Relaxed structures from a DFT study of Rh(CH2CHCH2)(CO)2 adsorbed on Si-terminated MnP-type RhSi(011) (axes b < a < c) precovered with 7.6 I per nm²

They can include metastable forms and reference structures, such as a clean host or a free molecule. Learned potentials proposed many of the starting structures, and made any amorphous part.

A slab (C5H5I12O2Rh49Si48), relaxed in rev-vdW-DF2 with the first 48 atoms held:
121
Lattice="13.2151 0 0 -5.5688 11.9845 0 0 0 27.5" pbc="T T F"
Si 12.645 1.027 6
Si 5.431 1.414 6
Si 7.949 4.023 6
Si 0.735 4.41 6
Si 3.253 7.019 6
Si 9.255 7.406 6
Si -1.443 10.016 6
Si 4.559 10.403 6
Rh 10.353 0.718 6.726
Rh 1.421 2.201 6.726
Rh 5.657 3.714 6.726
Rh 9.94 5.197 6.726
Rh 0.961 6.71 6.726
Rh 5.244 8.194 6.726
Rh -3.735 9.707 6.726
Rh 0.548 11.19 6.726
Rh 3.475 0.243 6.992
Rh 7.711 1.756 6.992
Rh -1.221 3.239 6.992
Rh 3.015 4.752 6.992
Rh 7.298 6.235 6.992
Rh -1.681 7.748 6.992
Rh 2.602 9.231 6.992
Rh 6.838 10.744 6.992
Si 3.701 2.543 7.718
Si 9.702 2.93 7.718
Si -0.995 5.539 7.718
Si 5.006 5.926 7.718
Si 7.524 8.535 7.718
Si 0.31 8.922 7.718
Si 2.828 11.531 7.718
Si -4.386 11.918 7.718
Si 0.161 2.173 8.795
Si 6.162 2.559 8.795
Si 8.68 5.169 8.795
Si 1.466 5.556 8.795
Si 3.984 8.165 8.795
Si -3.23 8.552 8.795
Si -0.712 11.161 8.795
Si 5.289 11.548 8.795
Rh 6.848 0.35 9.521
Rh 11.084 1.863 9.521
Rh 2.152 3.346 9.521
Rh 6.388 4.859 9.521
Rh -2.544 6.343 9.521
Rh 1.692 7.856 9.521
Rh 5.975 9.339 9.521
Rh -3.004 10.852 9.521
Rh 4.232 1.394 9.757
Rh 8.436 2.927 9.756
Rh -0.469 4.417 9.797
Rh 3.767 5.931 9.799
Rh 8.055 7.387 9.754
Rh -0.956 8.919 9.757
Rh 3.354 10.409 9.797
Rh 7.591 11.922 9.799
Si 9.067 0.737 10.537
Si 1.981 1.044 10.541
Si 4.456 3.7 10.52
Si 10.432 4.105 10.517
Si -0.325 6.729 10.543
Si 5.805 7.036 10.538
Si 8.284 9.689 10.525
Si 1.037 10.096 10.523
Si 11.682 0.81 11.559
Si 0.948 3.451 11.567
Si 2.287 6.8 11.562
Si 4.77 9.435 11.56
Si 5.681 0.442 11.664
Si 6.965 3.843 11.662
Si 9.507 6.444 11.665
Si -2.427 9.838 11.665
Rh -1.337 3.156 12.297
Rh 2.987 4.608 12.305
Rh 2.486 9.147 12.296
Rh 6.81 10.602 12.3
Rh 3.359 0.173 12.383
Rh 7.693 1.617 12.377
Rh 7.185 6.169 12.374
Rh -1.696 7.617 12.385
Rh 5.015 2.66 12.529
Rh 9.254 4.169 12.524
Rh 8.84 8.662 12.543
Rh -0.134 10.165 12.539
Rh 0.705 1.171 12.554
Rh 0.327 5.63 12.559
Rh 4.527 7.161 12.552
Rh 4.15 11.617 12.55
Si 9.985 1.927 13.168
Si 2.675 2.38 13.176
Si 0.598 7.921 13.181
Si 6.494 8.37 13.18
Si 5.266 4.951 13.328
Si -1.99 5.359 13.329
Si -4.132 10.95 13.349
Si 1.84 11.35 13.344
I -0.835 1.972 14.733
I 2.98 7.974 14.734
I 5.525 10.557 14.736
I 1.722 4.6 14.782
I 4.265 1.3 14.96
I 8.343 2.895 14.951
I 8.076 7.317 14.968
I -1.058 8.901 14.957
I 5.372 4.884 15.879
I -2.104 5.395 15.882
I -4.068 10.921 15.917
I 1.769 11.383 15.913
H 2.816 3.03 17.394
H 0.23 3.253 17.357
Rh 1.688 5.275 18.176
C 0.42 6.668 18.195
C 3.17 6.438 18.259
O -0.309 7.553 18.323
C 2.749 3.354 18.438
C 0.319 3.563 18.404
O 4.029 7.188 18.434
H -0.622 3.668 18.943
H 3.678 3.302 19.006
C 1.511 3.309 19.115
H 1.498 3.332 20.208

A slab (C5H5I12O2Rh49Si48), relaxed in rev-vdW-DF2 with the first 48 atoms held:
121
Lattice="13.2151 0 0 -5.5688 11.9845 0 0 0 27.5" pbc="T T F"
Si 12.645 1.027 6
Si 5.431 1.414 6
Si 7.949 4.023 6
Si 0.735 4.41 6
Si 3.253 7.019 6
Si 9.255 7.406 6
Si -1.443 10.016 6
Si 4.559 10.403 6
Rh 10.353 0.718 6.726
Rh 1.421 2.201 6.726
Rh 5.657 3.714 6.726
Rh 9.94 5.197 6.726
Rh 0.961 6.71 6.726
Rh 5.244 8.194 6.726
Rh -3.735 9.707 6.726
Rh 0.548 11.19 6.726
Rh 3.475 0.243 6.992
Rh 7.711 1.756 6.992
Rh -1.221 3.239 6.992
Rh 3.015 4.752 6.992
Rh 7.298 6.235 6.992
Rh -1.681 7.748 6.992
Rh 2.602 9.231 6.992
Rh 6.838 10.744 6.992
Si 3.701 2.543 7.718
Si 9.702 2.93 7.718
Si -0.995 5.539 7.718
Si 5.006 5.926 7.718
Si 7.524 8.535 7.718
Si 0.31 8.922 7.718
Si 2.828 11.531 7.718
Si -4.386 11.918 7.718
Si 0.161 2.173 8.795
Si 6.162 2.559 8.795
Si 8.68 5.169 8.795
Si 1.466 5.556 8.795
Si 3.984 8.165 8.795
Si -3.23 8.552 8.795
Si -0.712 11.161 8.795
Si 5.289 11.548 8.795
Rh 6.848 0.35 9.521
Rh 11.084 1.863 9.521
Rh 2.152 3.346 9.521
Rh 6.388 4.859 9.521
Rh -2.544 6.343 9.521
Rh 1.692 7.856 9.521
Rh 5.975 9.339 9.521
Rh -3.004 10.852 9.521
Rh 4.233 1.394 9.758
Rh 8.436 2.928 9.756
Rh -0.469 4.417 9.794
Rh 3.767 5.932 9.798
Rh 8.056 7.387 9.754
Rh -0.956 8.918 9.757
Rh 3.354 10.409 9.798
Rh 7.591 11.921 9.798
Si 9.067 0.738 10.537
Si 1.98 1.046 10.539
Si 4.455 3.701 10.522
Si 10.431 4.106 10.514
Si -0.326 6.728 10.546
Si 5.805 7.036 10.537
Si 8.285 9.689 10.524
Si 1.036 10.095 10.524
Si 11.682 0.808 11.558
Si 0.949 3.455 11.567
Si 2.285 6.799 11.565
Si 4.768 9.434 11.56
Si 5.683 0.445 11.663
Si 6.963 3.843 11.662
Si 9.507 6.444 11.665
Si -2.425 9.839 11.667
Rh -1.337 3.156 12.288
Rh 2.988 4.61 12.307
Rh 2.484 9.146 12.3
Rh 6.811 10.602 12.299
Rh 3.36 0.174 12.384
Rh 7.694 1.618 12.379
Rh 7.185 6.168 12.373
Rh -1.694 7.619 12.385
Rh 5.015 2.663 12.531
Rh 9.253 4.167 12.521
Rh 8.841 8.662 12.543
Rh -0.132 10.168 12.543
Rh 4.151 11.616 12.548
Rh 0.704 1.172 12.552
Rh 0.328 5.63 12.565
Rh 4.527 7.16 12.551
Si 9.989 1.926 13.171
Si 2.67 2.383 13.178
Si 0.592 7.922 13.179
Si 6.495 8.37 13.177
Si 5.265 4.953 13.331
Si -1.993 5.36 13.324
Si -4.133 10.951 13.348
Si 1.843 11.351 13.346
I -0.847 1.981 14.723
I 2.992 7.966 14.738
I 5.527 10.563 14.734
I 1.723 4.549 14.801
I 4.269 1.286 14.941
I 8.34 2.896 14.946
I 8.075 7.322 14.97
I -1.045 8.91 14.977
I 5.376 4.878 15.889
I -2.12 5.399 15.875
I -4.07 10.933 15.917
I 1.781 11.389 15.915
H 0.612 6.825 17.205
H 3.172 6.555 17.432
Rh 1.596 4.584 18.142
C 2.873 3.198 18.249
C 0.086 3.455 18.155
O -0.808 2.739 18.29
C 0.564 6.532 18.26
O 3.634 2.344 18.39
C 2.975 6.272 18.471
H -0.418 6.624 18.725
H 3.858 6.158 19.1
C 1.726 6.567 19.057
H 1.63 6.569 20.147

A slab (C5H5I12O2Rh49Si48), relaxed in rev-vdW-DF2 with the first 48 atoms held:
121
Lattice="13.2151 0 0 -5.5688 11.9845 0 0 0 27.5" pbc="T T F"
Si 12.645 1.027 6
Si 5.431 1.414 6
Si 7.949 4.023 6
Si 0.735 4.41 6
Si 3.253 7.019 6
Si 9.255 7.406 6
Si -1.443 10.016 6
Si 4.559 10.403 6
Rh 10.353 0.718 6.726
Rh 1.421 2.201 6.726
Rh 5.657 3.714 6.726
Rh 9.94 5.197 6.726
Rh 0.961 6.71 6.726
Rh 5.244 8.194 6.726
Rh -3.735 9.707 6.726
Rh 0.548 11.19 6.726
Rh 3.475 0.243 6.992
Rh 7.711 1.756 6.992
Rh -1.221 3.239 6.992
Rh 3.015 4.752 6.992
Rh 7.298 6.235 6.992
Rh -1.681 7.748 6.992
Rh 2.602 9.231 6.992
Rh 6.838 10.744 6.992
Si 3.701 2.543 7.718
Si 9.702 2.93 7.718
Si -0.995 5.539 7.718
Si 5.006 5.926 7.718
Si 7.524 8.535 7.718
Si 0.31 8.922 7.718
Si 2.828 11.531 7.718
Si -4.386 11.918 7.718
Si 0.161 2.173 8.795
Si 6.162 2.559 8.795
Si 8.68 5.169 8.795
Si 1.466 5.556 8.795
Si 3.984 8.165 8.795
Si -3.23 8.552 8.795
Si -0.712 11.161 8.795
Si 5.289 11.548 8.795
Rh 6.848 0.35 9.521
Rh 11.084 1.863 9.521
Rh 2.152 3.346 9.521
Rh 6.388 4.859 9.521
Rh -2.544 6.343 9.521
Rh 1.692 7.856 9.521
Rh 5.975 9.339 9.521
Rh -3.004 10.852 9.521
Rh 4.239 1.423 9.774
Rh 8.451 2.945 9.778
Rh -0.459 4.398 9.803
Rh 3.755 5.916 9.81
Rh 8.055 7.401 9.803
Rh -0.964 8.898 9.769
Rh 3.364 10.395 9.794
Rh 7.572 11.928 9.804
Si 1.071 10.039 10.441
Si 9.108 0.742 10.461
Si 1.984 1.071 10.49
Si 4.418 3.704 10.544
Si 10.477 4.07 10.503
Si -0.296 6.715 10.493
Si 5.786 7.056 10.498
Si 8.231 9.733 10.493
Si 5.55 0.372 11.572
Si 11.628 0.779 11.599
Si 0.947 3.356 11.614
Si 6.927 3.768 11.62
Si 9.438 6.364 11.606
Si 2.248 6.717 11.589
Si 4.785 9.367 11.596
Si -2.486 9.768 11.623
Rh 7.606 1.497 12.223
Rh 3.296 0.075 12.27
Rh -1.387 3.059 12.337
Rh -1.788 7.531 12.341
Rh 2.462 9.02 12.286
Rh 2.944 4.503 12.354
Rh 7.134 6.044 12.351
Rh 8.769 8.554 12.444
Rh -0.218 10.039 12.373
Rh 6.748 10.537 12.358
Rh 0.686 1.109 12.46
Rh 9.188 4.085 12.485
Rh 0.279 5.578 12.481
Rh 4.528 7.105 12.489
Rh 4.102 11.584 12.467
Rh 5.043 2.559 12.631
Si 1.836 11.184 13.009
Si 0.422 7.911 13.296
Si 9.723 1.924 13.367
Si 5.091 4.95 13.423
Si -1.946 5.222 13.353
Si 6.574 8.214 13.352
Si -4.209 10.945 13.359
Si 2.802 2.108 13.457
Rh 5.766 0.313 14.28
C 6.075 2.268 14.421
I -2.939 8.315 14.645
I -0.455 2.005 14.657
I 1.582 4.905 14.692
I 8.21 5.243 14.678
I 3.343 8.09 14.662
I 5.388 10.968 14.676
H -2.058 11.079 15.039
O 6.576 2.864 15.301
C 3.034 1.934 15.357
C 1.318 11.65 15.638
H 3.259 2.942 15.732
C -1.389 11.622 15.693
C 4.109 1.019 15.848
H 2.084 1.619 15.821
I 0.252 8.253 15.909
I 9.478 1.877 15.958
I -1.796 5.122 15.974
I 6.72 8.095 15.975
I 4.803 5.082 16.068
I -4.538 11.103 16.064
H -0.902 11.017 16.459
H 4.73 1.448 16.644
O 1.862 11.256 16.576

A slab (C5H5I12O2Rh49Si48), relaxed in rev-vdW-DF2 with the first 48 atoms held:
121
Lattice="13.2151 0 0 -5.5688 11.9845 0 0 0 27.5" pbc="T T F"
Si 12.645 1.027 6
Si 5.431 1.414 6
Si 7.949 4.023 6
Si 0.735 4.41 6
Si 3.253 7.019 6
Si 9.255 7.406 6
Si -1.443 10.016 6
Si 4.559 10.403 6
Rh 10.353 0.718 6.726
Rh 1.421 2.201 6.726
Rh 5.657 3.714 6.726
Rh 9.94 5.197 6.726
Rh 0.961 6.71 6.726
Rh 5.244 8.194 6.726
Rh -3.735 9.707 6.726
Rh 0.548 11.19 6.726
Rh 3.475 0.243 6.992
Rh 7.711 1.756 6.992
Rh -1.221 3.239 6.992
Rh 3.015 4.752 6.992
Rh 7.298 6.235 6.992
Rh -1.681 7.748 6.992
Rh 2.602 9.231 6.992
Rh 6.838 10.744 6.992
Si 3.701 2.543 7.718
Si 9.702 2.93 7.718
Si -0.995 5.539 7.718
Si 5.006 5.926 7.718
Si 7.524 8.535 7.718
Si 0.31 8.922 7.718
Si 2.828 11.531 7.718
Si -4.386 11.918 7.718
Si 0.161 2.173 8.795
Si 6.162 2.559 8.795
Si 8.68 5.169 8.795
Si 1.466 5.556 8.795
Si 3.984 8.165 8.795
Si -3.23 8.552 8.795
Si -0.712 11.161 8.795
Si 5.289 11.548 8.795
Rh 6.848 0.35 9.521
Rh 11.084 1.863 9.521
Rh 2.152 3.346 9.521
Rh 6.388 4.859 9.521
Rh -2.544 6.343 9.521
Rh 1.692 7.856 9.521
Rh 5.975 9.339 9.521
Rh -3.004 10.852 9.521
Rh 4.225 1.403 9.809
Rh 8.445 2.941 9.8
Rh -0.448 4.413 9.751
Rh 3.752 5.928 9.794
Rh 8.057 7.399 9.801
Rh -0.949 8.922 9.809
Rh 3.361 10.392 9.802
Rh 7.56 11.889 9.774
Si 10.49 4.091 10.443
Si 9.107 0.727 10.454
Si 1.937 1.052 10.523
Si 4.401 3.719 10.505
Si -0.292 6.715 10.508
Si 5.786 7.068 10.492
Si 8.218 9.72 10.517
Si 1.09 10.051 10.491
Si 5.618 0.37 11.6
Si 11.713 0.776 11.579
Si 0.931 3.362 11.616
Si 6.901 3.766 11.6
Si 9.445 6.403 11.598
Si 2.235 6.747 11.6
Si 4.783 9.35 11.605
Si -2.472 9.767 11.616
Rh -1.39 3.103 12.171
Rh 3.326 0.052 12.342
Rh 7.614 1.531 12.309
Rh 2.915 4.534 12.294
Rh 7.14 6.054 12.341
Rh 2.473 9.037 12.303
Rh 9.196 4.124 12.443
Rh -1.799 7.525 12.353
Rh 4.115 11.554 12.422
Rh 0.707 1.124 12.514
Rh 4.961 2.594 12.515
Rh 0.271 5.591 12.506
Rh 4.532 7.087 12.485
Rh 8.78 8.628 12.51
Rh -0.158 10.063 12.489
Rh 6.687 10.563 12.497
Si 9.871 1.954 13.017
Si -1.928 5.13 13.346
Si 1.908 11.172 13.332
Si 2.715 2.188 13.437
Si 5.09 4.917 13.362
Si 0.414 7.886 13.398
Si 6.582 8.197 13.4
Si -4.306 10.962 13.467
C 5.579 10.897 14.222
Rh 11.527 0.895 14.301
I 3.283 7.889 14.649
I 6.387 1.951 14.68
I 1.493 4.646 14.661
I 8.107 5.016 14.668
I -3.108 7.906 14.696
I -1.311 11.001 14.666
O 5.074 10.273 15.093
H 0.635 1.947 15.178
C -4.586 11.099 15.366
C 10.39 1.347 15.73
H 8.41 10.077 15.705
C -0.099 1.415 15.77
C 13.125 0.027 15.863
I -1.872 4.712 15.934
I 2.124 11.086 15.934
H -3.658 11.41 15.873
I 4.89 4.972 15.976
I 0.153 7.882 16.03
I 6.76 8.07 16.029
I 3.107 1.887 16.184
H -0.591 2.009 16.541
H 6.895 11.561 16.613
O 9.847 1.638 16.703

A slab (C5H5I12O2Rh49Si48), relaxed in rev-vdW-DF2 with the first 48 atoms held:
121
Lattice="13.2151 0 0 -5.5688 11.9845 0 0 0 27.5" pbc="T T F"
Si 12.645 1.027 6
Si 5.431 1.414 6
Si 7.949 4.023 6
Si 0.735 4.41 6
Si 3.253 7.019 6
Si 9.255 7.406 6
Si -1.443 10.016 6
Si 4.559 10.403 6
Rh 10.353 0.718 6.726
Rh 1.421 2.201 6.726
Rh 5.657 3.714 6.726
Rh 9.94 5.197 6.726
Rh 0.961 6.71 6.726
Rh 5.244 8.194 6.726
Rh -3.735 9.707 6.726
Rh 0.548 11.19 6.726
Rh 3.475 0.243 6.992
Rh 7.711 1.756 6.992
Rh -1.221 3.239 6.992
Rh 3.015 4.752 6.992
Rh 7.298 6.235 6.992
Rh -1.681 7.748 6.992
Rh 2.602 9.231 6.992
Rh 6.838 10.744 6.992
Si 3.701 2.543 7.718
Si 9.702 2.93 7.718
Si -0.995 5.539 7.718
Si 5.006 5.926 7.718
Si 7.524 8.535 7.718
Si 0.31 8.922 7.718
Si 2.828 11.531 7.718
Si -4.386 11.918 7.718
Si 0.161 2.173 8.795
Si 6.162 2.559 8.795
Si 8.68 5.169 8.795
Si 1.466 5.556 8.795
Si 3.984 8.165 8.795
Si -3.23 8.552 8.795
Si -0.712 11.161 8.795
Si 5.289 11.548 8.795
Rh 6.848 0.35 9.521
Rh 11.084 1.863 9.521
Rh 2.152 3.346 9.521
Rh 6.388 4.859 9.521
Rh -2.544 6.343 9.521
Rh 1.692 7.856 9.521
Rh 5.975 9.339 9.521
Rh -3.004 10.852 9.521
Rh 4.233 1.395 9.755
Rh 8.436 2.928 9.757
Rh -0.47 4.418 9.798
Rh 3.768 5.931 9.798
Rh 8.055 7.385 9.757
Rh -0.956 8.92 9.757
Rh 3.355 10.41 9.799
Rh 7.591 11.923 9.799
Si 9.065 0.739 10.541
Si 1.982 1.044 10.536
Si 4.462 3.698 10.522
Si 10.428 4.106 10.525
Si -0.327 6.731 10.54
Si 5.807 7.033 10.544
Si 8.283 9.689 10.524
Si 1.038 10.097 10.523
Si 11.679 0.81 11.56
Si 0.944 3.444 11.559
Si 2.289 6.804 11.56
Si 4.77 9.435 11.561
Si 5.687 0.448 11.666
Si 6.967 3.848 11.667
Si 9.507 6.44 11.667
Si -2.425 9.835 11.665
Rh -1.339 3.156 12.298
Rh 2.988 4.61 12.296
Rh 2.486 9.147 12.298
Rh 6.811 10.602 12.298
Rh 3.362 0.173 12.375
Rh 7.697 1.625 12.383
Rh 7.184 6.167 12.389
Rh -1.695 7.615 12.385
Rh 0.705 1.168 12.547
Rh 5.016 2.665 12.538
Rh 9.259 4.177 12.542
Rh 8.839 8.654 12.537
Rh -0.132 10.167 12.538
Rh 0.328 5.626 12.551
Rh 4.527 7.162 12.555
Rh 4.151 11.618 12.552
Si 9.984 1.929 13.173
Si 2.674 2.377 13.171
Si 0.595 7.921 13.179
Si 6.496 8.37 13.183
Si 5.26 4.954 13.346
Si -1.981 5.361 13.348
Si -4.129 10.945 13.336
Si 1.842 11.353 13.346
I -0.836 1.97 14.735
I 1.707 4.565 14.731
I 2.977 7.965 14.737
I 5.53 10.552 14.74
I 4.268 1.3 14.956
I 8.35 2.918 14.965
I 8.085 7.309 14.976
I -1.051 8.913 14.963
I 5.322 4.908 15.916
I -2.036 5.399 15.915
I -4.054 10.926 15.929
I 1.77 11.398 15.905
H 1.702 2.157 16.879
H 12.748 0.97 17.696
C 1.876 2.397 17.933
H 2.706 3.077 18.13
C 3.712 0.048 18.746
C -0.152 1.271 18.701
Rh 1.85 0.35 18.764
O -0.716 11.862 18.76
C 0.825 2.277 18.867
H 12.338 1.092 19.494
C -4.221 10.737 19.628
H 0.911 2.784 19.833
O -4.531 9.773 20.179
